DFT results

halite (NaCl) by HSE06 hybrid DFT → computed energy gap 6.65 eV [experiment: band gap 8.9 eV]
N2 S1 Se2 Y4 in No. 12 by r2SCAN meta-GGA → computed energy gap 1.78 eV
Ga2 O3 S1 Sr1 in No. 163 by r²SCANh → computed energy gap 4.30 eV
Bi2O3 in P-3m1 by HSE06 hybrid DFT → computed energy gap 1.98 eV [experiment: Bi2O3 (α, monoclinic, P21/c): band gap 2.8 eV]
SrC2-II in No. 15 by HSE06 hybrid DFT → computed energy gap 3.41 eV
Ca1 In2 in No. 227 by r2SCAN meta-GGA → computed energy gap 0.00 eV
As1 Ba1 Fe3 O7 in No. 166 by r²SCAN+U → computed energy gap 2.68 eV
Cu2MnWTe5 in C2 by r²SCAN+rVV10 → computed energy gap 0.00 eV
CaNiGe2O6 in C2/c by HSE06 hybrid DFT → computed energy gap 4.32 eV
Nb1 O8 Ta2 in No. 2 by HSE06 hybrid DFT → computed energy gap 3.89 eV
O1 Pt1 Sn1 in No. 2 by r²SCAN+rVV10 → computed energy gap 0.00 eV
Bi1 O4 Ru1 in No. 33 by r2SCAN meta-GGA → computed energy gap 0.57 eV